* rhombohedral Al4C3 (R-3m): HSE06 HSE06 Fermi surface complexity factor for electrons 4, HSE06 conduction-band effective mass in the light-mass direction 0.28 mₑ, HSE06 electron effective mass along the heaviest direction 0.96 mₑ, minimum same-k energy spacing from the lowest conduction band to the next near the conduction band minimum in HSE06 1.48 eV, assured HSE06 conduction-band complexity factor 4, assured HSE06 electron DOS effective mass 0.92 mₑ
* orthorhombic perovskite scandium orthoaluminate: HSE06 HSE06 Fermi surface complexity factor for electrons 2.9, HSE06 conduction-band effective mass in the light-mass direction 2.02 mₑ, HSE06 electron effective mass along the heaviest direction 29.33 mₑ, minimum same-k energy spacing from the lowest conduction band to the next near the conduction band minimum in HSE06 0.00 eV, assured HSE06 conduction-band complexity factor 2.7, assured HSE06 electron DOS effective mass 5.42 mₑ
* cubic pyrochlore calcium pyrotantalate: HSE06 HSE06 Fermi surface complexity factor for electrons 1.8, HSE06 conduction-band effective mass in the light-mass direction 0.91 mₑ, HSE06 electron effective mass along the heaviest direction 0.91 mₑ, minimum same-k energy spacing from the lowest conduction band to the next near the conduction band minimum in HSE06 0.00 eV, assured HSE06 conduction-band complexity factor 1.8, assured HSE06 electron DOS effective mass 1.33 mₑ
* orthorhombic BaZn₂O₃ (Cmc2₁): HSE06 HSE06 Fermi surface complexity factor for electrons 1, HSE06 conduction-band effective mass in the light-mass direction 0.33 mₑ, HSE06 electron effective mass along the heaviest direction 0.34 mₑ, minimum same-k energy spacing from the lowest conduction band to the next near the conduction band minimum in HSE06 1.42 eV, assured HSE06 conduction-band complexity factor 1, assured HSE06 electron DOS effective mass 0.33 mₑ